| Crystal | Symmetry | Case | Functional | Remark | Result |
|---|---|---|---|---|---|
| gas-phase reaction SnCl2(NMe3) → SnCl2 + NMe3 | - | - | ωB97M(2)//PBE0-D3(BJ) | not checked against measurements | bond dissociation energy at 298 K (as an enthalpy) 114.3 kJ mol⁻¹ |
| wurtzite AlN co-doped with Mg (25% of cation sites) and Hf (25% of cation sites) | - | 0 GPa, Al24Mg12Hf12N48 quasirandom supercell, single configuration | HSE06 | - | basal-plane static dielectric constant at fixed strain 9.28; ε_zz (static, z ∥ c) at constant strain 14.77 |
| HfO2 | Pca21 | Ti on Hf's site, net spin 0 μB at charge 0 and 1 μB at charge -1 | DD-r2SCAN | - | (0/-1) level relative to the valence band maximum 4.01 eV; (0/-1) level's depth below the conduction band minimum 2.87 eV |
| pristine Mo(110) | - | reaction [C3H5O]* + MoCl5 → Cl* + [C3H5O]MoCl4* at a full inhibitor layer of acetone (bound by acetone → C3H5O* + ½ H2; 4.6 per nm²), 10 Pa gas pressure, 1.54 nm² cell | transition-state theory on r2SCAN+rVV10 | not checked against measurements; each molecule is taken to wait as the bound ion; from a constrained structure, not a true saddle; the adsorbed precursor is ionized, so this holds only at about one per cell; the top may be a constrained point on the way into the layer; with estimated vibrations | Arrhenius parameter E_a for the rate constant from the adsorbed state at 400 °C 0.29 eV; log10 of the prefactor of the reaction from the adsorbed state in s⁻¹ at 400 °C 12.0; log k (base 10, k in s⁻¹) for the surface reaction from the adsorbed state at 400 °C 9.8; log10 of the one-way (forward) rate per site in s⁻¹ at 400 °C, with no reverse reaction 4.1 |
| 2H-MoS2 (P63/mmc) with As on 6.25% of the S sites (2.3×10²¹ cm⁻³) | - | bulk layered crystal, periodic array of neutral dopants, at the undoped r2SCAN+rVV10 lattice, no spin-orbit coupling | TASK on r2SCAN+rVV10 geometries | the same calculation in HSE06 missed its lab check | optical hole mass with E_F shifted rigidly in the undoped host bands to give the same hole count 0.937 m0; unscreened Drude plasma frequency of the pure host with equivalent rigid-band hole doping 1.84 eV |
| clean (100) surface of TiN | - | reaction Si(nPr)Cl3 → Si(nPr)Cl2* + Cl* (Si(nPr)Cl3 = trichloro(propyl)silane), 1.16 nm² surface unit cell | rev-vdW-DF2//r2SCAN+rVV10 | not checked against measurements | final-state energy with products adsorbed, relative to reactants at infinite separation -1.76 eV |
| perovskite SrHfO3 with 1 Mg for Hf and 2 La for Sr in 8 formula units | - | lowest arrangement found, stress-free, space group P1, pseudocubic axes a ≤ b ≤ c | r2SCAN+rVV10 | this method missed its lab check | soft-mode wavenumber along a 226 cm-1; frequency of the soft mode polarized along b 148 cm-1; c-axis soft-mode frequency 220 cm-1; soft-mode fraction of the ionic dielectric constant along a 0.12; proportion of the ionic dielectric response along b arising from the soft phonon 0.10; relative contribution of the soft mode to the lattice dielectric constant along c 0.09 |
| diamond cubic Si | Fd-3m | interstitial Zn, neutral, 1e20 defects/cm³ | PBEsol (partly with r2SCAN force constants) + T-matrix and Boltzmann transport | the same calculation in r2SCAN missed its lab check; from a small supercell, whose images affect the defect strongly | κ_ph at T = 200 K 93.6 W m⁻¹ K⁻¹; κ_ph at T = 400 K 49.7 W m⁻¹ K⁻¹; κ_ph at T = 600 K 34.7 W m⁻¹ K⁻¹ |